Computed values

HSE06 hybrid DFT run on BaBePH (P3m1) finished: shear modulus (VRH average) = 46.94 GPa, modulus of elasticity (Hill average) = 112.5 GPa, elastic tensor component C11 = 128.2 GPa, elastic tensor component C12 = 27.44 GPa, elastic tensor component C13 = 33.93 GPa, elastic tensor component C33 = 113.0 GPa
PET-OMat-S (machine-learned potential) run on HfZrTi2N4 (No. 166) finished: shear modulus (VRH average) = 142.1 GPa, modulus of elasticity (Hill average) = 358.2 GPa, elastic tensor component C11 = 425.9 GPa, elastic tensor component C12 = 147.1 GPa, elastic tensor component C13 = 171.0 GPa, elastic tensor component C33 = 412.4 GPa
EAM (force field) run on TaTiNi10 (C2/m) finished: shear modulus (VRH average) = 77.90 GPa, modulus of elasticity (Hill average) = 204.1 GPa, highest Γ-point phonon frequency of the simulation cell = 354.9 cm⁻¹, enthalpy of mixing ΔH_mix from the Cmmm end members TaNi5 and TiNi5 = 4.297 meV atom⁻¹, Voigt-Reuss-Hill Poisson ratio ν_VRH = 0.310, speed of sound (longitudinal, polycrystalline) = 5.404 km/s
EAM (force field) run on Co4Ni5Cu (No. 8) finished: shear modulus (VRH average) = 70.11 GPa, modulus of elasticity (Hill average) = 184.6 GPa, Voigt-Reuss-Hill Poisson ratio ν_VRH = 0.316, speed of sound (longitudinal, polycrystalline) = 5.427 km/s, transverse sound velocity v_t of the polycrystalline aggregate = 2.814 km/s, Debye temperature from elastic constants = 420.2 K
GGA-PBEsol run on Li4CuNBr2 (No. 71) finished: shear modulus (VRH average) = 20.11 GPa, modulus of elasticity (Hill average) = 51.07 GPa, Voigt-Reuss-Hill Poisson ratio ν_VRH = 0.270, speed of sound (longitudinal, polycrystalline) = 4.422 km/s, transverse sound velocity v_t of the polycrystalline aggregate = 2.482 km/s
SevenNet-l3i5 (machine-learned potential) run on Hf4Co2Ni2SiGe7 (Cm) finished: shear modulus (VRH average) = 19.84 GPa, modulus of elasticity (Hill average) = 56.31 GPa, highest Γ-point phonon frequency of the simulation cell = 395.4 cm⁻¹, enthalpy of mixing ΔH_mix from the Pm end members Hf2CoNiSi4 and Hf2CoNiGe4 = 1.834 meV atom⁻¹, Voigt-Reuss-Hill Poisson ratio ν_VRH = 0.419, speed of sound (longitudinal, polycrystalline) = 3.809 km/s
SevenNet-l3i5 (machine-learned potential) run on Zr3CoSi2 (Pnma) finished: shear modulus (VRH average) = 45.84 GPa, modulus of elasticity (Hill average) = 124.0 GPa, Voigt-Reuss-Hill Poisson ratio ν_VRH = 0.353, speed of sound (longitudinal, polycrystalline) = 5.775 km/s, transverse sound velocity v_t of the polycrystalline aggregate = 2.754 km/s, Debye temperature from elastic constants = 353.2 K
SevenNet-0 (machine-learned potential) run on Cd4Al3GaBi4Te4 (No. 160) finished: shear modulus (VRH average) = 10.45 GPa, modulus of elasticity (Hill average) = 28.51 GPa, elastic tensor component C11 = 49.21 GPa, elastic tensor component C12 = 27.38 GPa, elastic tensor component C13 = 26.30 GPa, elastic tensor component C33 = 56.00 GPa
PET-OMat-S (machine-learned potential) run on Mg4ScSe5 (No. 139) finished: shear modulus (VRH average) = 38.60 GPa, modulus of elasticity (Hill average) = 96.15 GPa, elastic tensor component C11 = 116.1 GPa, elastic tensor component C12 = 44.50 GPa, elastic tensor component C13 = 32.79 GPa, elastic tensor component C33 = 115.3 GPa
PET-MAD-S 1.6 (machine-learned potential) run on Ge2Mg2Se3Te (No. 8) finished: shear modulus (VRH average) = 26.48 GPa, modulus of elasticity (Hill average) = 65.61 GPa, highest Γ-point phonon frequency of the simulation cell = 254.9 cm⁻¹, Voigt-Reuss-Hill Poisson ratio ν_VRH = 0.239, speed of sound (longitudinal, polycrystalline) = 3.968 km/s, transverse sound velocity v_t of the polycrystalline aggregate = 2.325 km/s
EAM (force field) run on MgNi3PdAg4 (Imm2) finished: shear modulus (VRH average) = 35.75 GPa, modulus of elasticity (Hill average) = 97.02 GPa, highest Γ-point phonon frequency of the simulation cell = 327.7 cm⁻¹, enthalpy of mixing ΔH_mix from the I4/mmm end members MgPd4Ag4 and MgNi4Ag4 = 1.287 meV atom⁻¹, Voigt-Reuss-Hill Poisson ratio ν_VRH = 0.357, speed of sound (longitudinal, polycrystalline) = 4.296 km/s
PET-OMAD-S+D3(BJ) (machine-learned potential) run on MgHgPbSiP4 (No. 82) finished: shear modulus (VRH average) = 26.37 GPa, modulus of elasticity (Hill average) = 70.29 GPa, elastic tensor component C11 = 90.79 GPa, elastic tensor component C12 = 58.65 GPa, elastic tensor component C13 = 59.42 GPa, elastic tensor component C33 = 94.36 GPa